Computed values

RPA@PBEsol run on CoNi [R-3m] (remark: doubtful: it includes the strain energy of another functional's geometry) finished: energy difference ΔE with respect to the P4/nmm phase = 7.01 meV per atom
SCAN run on HfZrAg [I4mm] (remark: doubtful: it includes the strain energy of another functional's geometry) finished: energy difference ΔE with respect to the P4/nmm phase = -2.95 meV per atom
WC run on FeAlGe [Pnma] (remark: doubtful: it includes the strain energy of another functional's geometry) finished: energy difference ΔE with respect to the P4/nmm phase = 93.99 meV per atom
r2SCAN run on B2 nitinol (remark: doubtful) finished: energy difference ΔE with respect to the P4/nmm phase = -52.88 meV per atom
PET-OMat-S (machine-learned potential) run on CsCl-type ruthenium monosilicide finished: energy difference ΔE with respect to the P4/nmm phase = -137.4 meV per atom